V_O + N near the interface of a-Al2O3 on a-InGa3Zn2O8, distance from interface 1 into the amorphous InGa3Zn2O8: 1.1 Å by TASK (remark: one site in one model; a metastable level in HSE06; includes a wider rearrangement of the stack; the same calculation in HSE06 missed its lab check) -> defect level (+3/+2) above E_V of a-InGa3Zn2O8 1.48 eV, defect level (+2/+1) above E_V of a-InGa3Zn2O8 1.43 eV, defect level (+1/0) above E_V of a-InGa3Zn2O8 1.15 eV
near-interface W_Ga in an a-HfO2/a-InGa3Zn2O8 stack, distance from interface 1 into the amorphous InGa3Zn2O8: 1.5 Å by HISS (remark: one site in one model; the glass itself may hold the carrier; includes a wider rearrangement of the stack; the same calculation in HSE06 missed its lab check) -> defect level (+3/+2) above E_V of a-InGa3Zn2O8 3.63 eV